crystal & system & theory & remark & result \\
\hline
I-doped Cu(111) (one substitutional I in the topmost layer) & optimized geometry has I off its nominal site & r2SCAN+rVV10 on rescaled rev-vdW-DF2 geometries & the same calculation in rev-vdW-DF2 missed its lab check on pure metals & E$_{sub}$ (I from HI(g) − ½H$_2$(g), Cu to Cu(s)) -1.31 eV; seg. energy (ref. like site at depth 4.1 Å, negative favors this site) -4.21 eV \\
Al/Ru-terminated RuAl(110) with one Ru atom 2.1 Å below the surface replaced by F & F moves off-site on relaxation & RPBE on rescaled rev-vdW-DF2 geometries & the same calculation in rev-vdW-DF2 missed its lab check on pure metals & E$_{sub}$ (F from HF(g) − ½H$_2$(g), Ru to Ru(s)) 2.25 eV; seg. energy (ref. like site at depth 4.2 Å, negative favors this site) -0.51 eV \\
Ge_Si defect 3.8 Å beneath the Co/Si-terminated (110) surface of CoSi$_2$ & - & BEEF-vdW on rescaled rev-vdW-DF2 geometries & the same calculation in rev-vdW-DF2 missed its lab check on pure metals & substitution energy E$_{sub}$ (Ge on the Si site, elemental solid reference states) 0.74 eV \\
one In-for-Si substitution 3.1 Å deep in C54-type TiSi$_2$(111) with Si termination & a < b < c setting & RPBE on rescaled rev-vdW-DF2 geometries & the same calculation in rev-vdW-DF2 missed its lab check on pure metals; the clean surface is partly reconstructed & substitution energy of In for Si (In referenced to gas-phase InH$_3$ minus 3/2 H$_2$, Si to solid Si) -0.08 eV; seg. energy (ref. like site at depth 4.4 Å, negative favors this site) -0.13 eV \\
S in place of one Ru atom 4.6 Å below the Ru(10-10) surface & - & RPBE on rescaled rev-vdW-DF2 geometries & the same calculation in rev-vdW-DF2 missed its lab check on pure metals & substitution energy of S for Ru (S referenced to gas-phase H$_2$S minus H$_2$, Ru to solid Ru) 2.40 eV \\
Si in place of one Mo atom 1.1 Å below the Si-terminated tetragonal MoSi2(112) surface & Si relaxes off the site & BEEF-vdW on rescaled rev-vdW-DF2 geometries & the same calculation in rev-vdW-DF2 missed its lab check on pure metals; a host atom moved far off its site & substitution energy E$_{sub}$ (Si on the Mo site, elemental solid reference states) 3.21 eV; seg. energy (ref. like site at depth 5.0 Å, negative favors this site) -0.95 eV \\
Ge_Si defect 0.3 Å beneath the Ni/Si-terminated (111) surface of NiSi & axes chosen so that b < a < c & r2SCAN+rVV10 on rescaled rev-vdW-DF2 geometries & the same calculation in rev-vdW-DF2 missed its lab check on pure metals & substitution energy E$_{sub}$ (Ge on the Si site, elemental solid reference states) -0.04 eV; seg. energy (ref. like site at depth 4.9 Å, negative favors this site) -0.51 eV \\
Cu-doped Mo(110) (one substitutional Cu in the topmost layer) & - & BEEF-vdW on rescaled rev-vdW-DF2 geometries & the same calculation in rev-vdW-DF2 missed its lab check on pure metals & substitution energy E$_{sub}$ (Cu on the Mo site, elemental solid reference states) 0.08 eV; seg. energy (ref. like site at depth 4.4 Å, negative favors this site) -1.00 eV \\
Al in place of one Si atom 3.1 Å below the Ni-terminated δ-Ni2Si(100) surface & axes b < a < c & BEEF-vdW on rescaled rev-vdW-DF2 geometries & the same calculation in rev-vdW-DF2 missed its lab check on pure metals; the clean slab may be magnetic & substitution energy E$_{sub}$ (Al on the Si site, elemental solid reference states) 0.15 eV \\
Mg substituting for one Rh atom at a depth of 5.2 Å in Rh(110) & - & BEEF-vdW on rescaled rev-vdW-DF2 geometries & the same calculation in rev-vdW-DF2 missed its lab check on pure metals & substitution energy E$_{sub}$ (Mg on the Rh site, elemental solid reference states) -0.89 eV \\
single Ni_Al defect 4.0 Å beneath the Al-terminated Al$_3$Ta(110) surface & - & BEEF-vdW on rescaled rev-vdW-DF2 geometries & the same calculation in rev-vdW-DF2 missed its lab check on pure metals & E$_f$(Ni_Al) referenced to solid Al and FM bulk Ni 0.60 eV \\
Pt in place of one Si atom 0.6 Å below the Co/Si-terminated CoSi(100) surface & - & rev-vdW-DF2 & this method missed its lab check on pure metals; the clean slab may be magnetic & substitution energy E$_{sub}$ (Pt on the Si site, elemental solid reference states) 1.52 eV \\
In substituting for one Pd atom at a depth of 1.9 Å in Pd(100) & - & BEEF-vdW on rescaled rev-vdW-DF2 geometries & the same calculation in rev-vdW-DF2 missed its lab check on pure metals & substitution energy of In for Pd (In referenced to gas-phase InH$_3$ minus 3/2 H$_2$, Pd to solid Pd) -4.07 eV; seg. energy (ref. like site at depth 3.9 Å, negative favors this site) -0.09 eV \\
P_Sc defect 4.9 Å beneath the Al/Sc-terminated (111) surface of Al$_3$Sc & optimized geometry has P off its nominal site & rev-vdW-DF2 & this method missed its lab check on pure metals & substitution energy of P for Sc (P referenced to gas-phase PH$_3$ minus 3/2 H$_2$, Sc to solid Sc) 2.33 eV \\
substitutional arsenic impurity on a host site 0.7 Å below the stepped (211) face of iridium & optimized geometry has As off its nominal site & rev-vdW-DF2 & this method missed its lab check on pure metals; metastable, as the impurity lies lower away from the site & substitution energy of As for Ir (As referenced to gas-phase AsH$_3$ minus 3/2 H$_2$, Ir to solid Ir) -1.20 eV; seg. energy (ref. like site at depth 4.6 Å, negative favors this site) -1.96 eV \\
single P_Si defect 4.5 Å beneath the Si-terminated IrSi(011) surface & axes chosen so that b < a < c & rev-vdW-DF2 & this method missed its lab check on pure metals & substitution energy of P for Si (P referenced to gas-phase PH$_3$ minus 3/2 H$_2$, Si to solid Si) 0.01 eV \\
Mg in place of one Ta atom 4.2 Å below the Si-terminated TaSi2(10-12) surface & - & RPBE on rescaled rev-vdW-DF2 geometries & the same calculation in rev-vdW-DF2 missed its lab check on pure metals & substitution energy E$_{sub}$ (Mg on the Ta site, elemental solid reference states) 2.80 eV \\